Simulation summary

With the study of doping limits (r2SCAN+rVV10, against HSE06's band edges), we obtain for rhombohedral As2Te2S (space group R-3m, #166) an n-type dopability limit below the conduction-band minimum (CBM) of 0.42 eV and a p-type dopability limit above the valence band edge of 0.17 eV.
With the study of doping limits (r2SCAN+rVV10, against HSE06's band edges), we obtain for monoclinic GeBr2F2 (space group C2/c, #15) an n-type dopability limit below the conduction-band minimum (CBM) of 0.53 eV and a p-type dopability limit above the valence band edge of 0.30 eV.
Calculations on orthorhombic ZnInAsTe (space group Pmn21, #31) with the study of doping limits (r2SCAN, against HSE06's band edges) yield an n-type dopability limit below the conduction-band minimum (CBM) of -0.061 eV.
Calculations on orthorhombic Ca3GeBr2 (space group Immm, #71) with the study of doping limits (r2SCAN, against HSE06's band edges) yield an n-type dopability limit below the conduction-band minimum (CBM) of -0.29 eV, a p-type dopability limit above the valence band edge of -0.36 eV and a larger of the n-type and p-type doping limits of -0.29 eV.
Calculations on orthorhombic neodymium palladium telluride Nd2PdTe3 (space group Pnma, #62) with the study of doping limits (r2SCAN+rVV10, against HSE06's band edges) yield an n-type dopability limit below the conduction-band minimum (CBM) of -0.41 eV, a p-type dopability limit above the valence band edge of -0.84 eV and a min(n-type doping limit below CBM, p-type doping limit above VBM) of -0.84 eV.
Calculations on orthorhombic Sb2Se3 (space group Pnma, #62) with the study of doping limits (r2SCAN+rVV10, against HSE06's band edges) yield an n-type dopability limit below the conduction-band minimum (CBM) of 0.33 eV and a p-type dopability limit above the valence band edge of 0.09 eV.
Calculations on orthorhombic calcium aluminum oxide Ca2Al2O5 (space group Ima2, #46) with the study of doping limits (r2SCAN, against HSE06's band edges) yield an n-type dopability limit below the conduction-band minimum (CBM) of 0.64 eV and a p-type dopability limit above the valence band edge of 0.32 eV.
Calculations on stannite Cu2HgSnSe4 (space group I-42m) with the study of doping limits (r2SCAN+rVV10, against HSE06's band edges) yield an n-type dopability limit below the conduction-band minimum (CBM) of -0.21 eV and a p-type dopability limit above the valence band edge of 0.12 eV.
With the study of doping limits (r2SCAN+rVV10, against HSE06's band edges), we obtain for monoclinic Cu2ZnSiTe2Se2 (space group C2, #5) an n-type dopability limit below the conduction-band minimum (CBM) of 1.01 eV and a p-type dopability limit above the valence band edge of -0.11 eV.
Calculations on tetragonal NdZnAsO (space group P4/nmm, #129) with the study of doping limits (r2SCAN, against HSE06's band edges) yield an n-type dopability limit below the conduction-band minimum (CBM) of 0.54 eV, a p-type dopability limit above the valence band edge of -0.80 eV and a min(n-type doping limit below CBM, p-type doping limit above VBM) of -0.80 eV.
With the study of doping limits (r2SCAN, against HSE06's band edges), we obtain for tetragonal ordered CdSn0.5Ge0.5P2 (space group I-4, #82) an n-type dopability limit below the conduction-band minimum (CBM) of -0.16 eV, a p-type dopability limit above the valence band edge of 0.16 eV and a min(n-type doping limit below CBM, p-type doping limit above VBM) of -0.16 eV.
With the study of doping limits (r2SCAN, against HSE06's band edges), we obtain for cubic titanium indium oxide Ti6In2O (space group Fm-3m, #225) an n-type dopability limit below the conduction-band minimum (CBM) of -0.25 eV and a p-type dopability limit above the valence band edge of -0.15 eV.
Calculations on monoclinic YSbSe3 (space group P21/m, #11) with the study of doping limits (r2SCAN+rVV10, against HSE06's band edges) yield an n-type dopability limit below the conduction-band minimum (CBM) of 0.30 eV, a p-type dopability limit above the valence band edge of -0.08 eV and a larger of the n-type and p-type doping limits of 0.30 eV.
With the study of doping limits (r2SCAN, against HSE06's band edges), we obtain for x-Ca2SiO4 an n-type dopability limit below the conduction-band minimum (CBM) of 0.38 eV and a p-type dopability limit above the valence band edge of 1.67 eV.
With the study of doping limits (r2SCAN, against HSE06's band edges), we obtain for tetragonal ordered ZnGe0.5Si0.5Sb2 (space group I-4, #82) an n-type dopability limit below the conduction-band minimum (CBM) of 0.197 eV and a p-type dopability limit above the valence band edge of -0.32 eV.
With the study of doping limits (r2SCAN+rVV10, against HSE06's band edges), we obtain for monoclinic yttrium bismuth magnesium selenide YBiMgSe4 (space group P2/m, #10) an n-type dopability limit below the conduction-band minimum (CBM) of 0.93 eV, a p-type dopability limit above the valence band edge of 0.35 eV and a larger of the n-type and p-type doping limits of 0.93 eV.
With the study of doping limits (r2SCAN, against HSE06's band edges), we obtain for tetragonal silver zinc gallium selenide AgZn2GaSe4 (space group I-42m, #121) an n-type dopability limit below the conduction-band minimum (CBM) of 0.42 eV and a p-type dopability limit above the valence band edge of 0.39 eV.
Calculations on CdAs2 (space group I4122) with the study of doping limits (r2SCAN, against HSE06's band edges) yield an n-type dopability limit below the conduction-band minimum (CBM) of -0.43 eV and a p-type dopability limit above the valence band edge of 0.03 eV.
Calculations on KAlSe2 (space group I4/mcm) with the study of doping limits (r2SCAN, against HSE06's band edges) yield an n-type dopability limit below the conduction-band minimum (CBM) of 1.49 eV and a p-type dopability limit above the valence band edge of -0.31 eV.
With the study of doping limits (r2SCAN, against HSE06's band edges), we obtain for monoclinic HfSi2O6 (space group C2/c, #15) an n-type dopability limit below the conduction-band minimum (CBM) of 0.71 eV and a p-type dopability limit above the valence band edge of 1.09 eV.
With the study of doping limits (r2SCAN, against HSE06's band edges), we obtain for SrGa2Te4 (space group Cccm) an n-type dopability limit below the conduction-band minimum (CBM) of -0.41 eV and a p-type dopability limit above the valence band edge of 0.13 eV.
Calculations on monoclinic Mg3TeSe2 (space group Cc, #9) with the study of doping limits (r2SCAN+rVV10, against HSE06's band edges) yield an n-type dopability limit below the conduction-band minimum (CBM) of -0.49 eV, a p-type dopability limit above the valence band edge of 0.44 eV and a min(n-type doping limit below CBM, p-type doping limit above VBM) of -0.49 eV.
Calculations on monoclinic barium copper hafnium sulfide Ba2Cu2HfS5 (space group C2/m, #12) with the study of doping limits (r2SCAN+rVV10, against HSE06's band edges) yield an n-type dopability limit below the conduction-band minimum (CBM) of -0.178 eV and a p-type dopability limit above the valence band edge of -0.53 eV.
Calculations on Zn2SnSiP4 (space group I-4) with the study of doping limits (r2SCAN, against HSE06's band edges) yield an n-type dopability limit below the conduction-band minimum (CBM) of 0.33 eV and a p-type dopability limit above the valence band edge of 0.06 eV.